First-principles data

r2SCAN+SOC run on Sr8In2P (#2) finished: density of states N(E) averaged over approximately E_F ± 0.4 eV = 0.775 states/eV per atom